the hexagonal Ga3 Rh1 Sc3 Si2(10-10) surface (#189) (film 11.3 angstroms in thickness) was studied in DFT (r2SCAN), where its work function equals 3.5 eV.
the tetragonal Ga2 La1 Pd1 Pt1(100) surface (#129) (film 8.6 angstroms in thickness) was studied in hybrid DFT (HSE06), where its work function equals 3.9 eV.
Y_La in rhombohedral LaGaO3 (1/6 substitution) was studied in DFT (PBEsol), where its lattice constant a equals 5.506 Å, its lattice constant c equals 13.21 Å, its mean distance from the doped site to its 3 nearest neighbours equals 2.249 Å and its change in volume per atom equals -1.059 %.
The (11-20) surface of Pd2Cu7 (P-31m) (4.5 Å film) was studied in HISS (remark: doubtful), where its work function equals 4.5 eV.
Within PET-OMat-S (machine-learned potential), tetragonal Ni4 Ru1 (#87) is found to have an energy of formation of 0.1 eV/atom.
Within DFT (PBEsol), a neutral O interstitial in Co3Ga2Al (P4/mmm) (24-atom cell) is found to have a density of states within about 0.4 eV of the Fermi level of 0.581 states/eV per atom.
Within DFT (PBEsol), hexagonal Fe1 Ni2 (#189) is found to have a density of states within about 0.2 eV of the Fermi level of 0.940 states/eV per atom, a spin polarisation near the Fermi level of -57.48 %, a shear modulus (Hill average) of 79.83 GPa, a Young's modulus (Hill average) of 213.3 GPa, an elastic constant C11 of 369.9 GPa and an elastic constant C12 of 163.0 GPa.
Within DFT (LDA), Sr_Ba in tetragonal Ag1 Ba1 F1 Se1 (#129) (1/8 substitution) is found to have a calculated widest gap near the Fermi level of 1.144 eV and a calculated gap between filled and empty levels of 1.144 eV.
Within HSE06+D3, a sheet of Mo3S5Te (Cm) (1 layer) (remark: doubtful) is found to have an ionization energy of 5.6 eV.
the orthorhombic perovskite YInO3(001) surface (film 10.9 angstroms in thickness) was studied in SG4, where its electron affinity equals 3.5 eV.
the monoclinic Mo1 W6(100) surface (#12) (film 9.0 angstroms in thickness) was studied in DFT (r2SCAN), where its calculated band gap equals 0.0 eV.
Within hybrid DFT (HSE06), neutral F_i in monoclinic ordered In0.375Ga0.375Al0.25Sb (#8) (relative to the pure elements, supercell of 48 atoms) (remark: doubtful: it includes the strain energy of another functional's geometry) is found to have a defect formation energy of -2.1 eV.
rhombohedral Al1 Co3 Cu1 Ta1 (#160) was studied in DFT (r2SCAN), where its volume equals 13 Å³/atom.
monoclinic Nb1 W6 (#12) was studied in DFT (r2SCAN), where its volume equals 16 Å³/atom.
Neutral V_As (next to 2 Ga and 2 In) in monoclinic Al1 As6 Ga3 In2 (#3) (24-atom supercell) was studied in WC (remark: doubtful), where its net spin moment of the cell equals 0.186 μB and its largest spin moment on one atom equals 0.031 μB.
tetragonal In2 La1 Sc2 Y1 Zn2 (#115) was studied in PET-OMat-S (machine-learned potential), where its energy of formation equals -0.4 eV/atom.
Within DFT (PBEsol), Gd3Au3Bi4 (I-43d) is found to have a largest spin moment on one atom of 6.955 μB.
Within DFT (PBEsol), tetragonal Bi1 La1 Y1 (#129) is found to have an energy of formation of -0.7 eV/atom.
Within HSE12s, the monoclinic Ag1 O8 Pd4(110) surface (#12) (film 15.6 angstroms in thickness) is found to have a work function of 7.4 eV.
Within r2SCAN+D3(BJ), trigonal ordered TiPtS0.5Se3.5 (#156) is found to have a density of states within about 0.4 eV of the Fermi level of 0.306 states/eV per atom.
Within DFT (r2SCAN), a sheet of GeSbTe (Pnna) (1 layer) is found to have a mean electron mass of 1.37 m_e.
Within DFT (PBEsol), Hf2ZrNbN4 (I-4m2) is found to have a volume of 11 Å³/atom.
Ta substituting for Ti (site 1 of 2) in Ti (C2/m) (1 in 36) was studied in DFT (PBEsol), where its substitution energy equals 0.2 eV.
Within DFT (PBEsol), the (100) surface of U2Ir2In (P4/mbm) (3.8 Å film) is found to have a net moment of 0.8 μB/atom.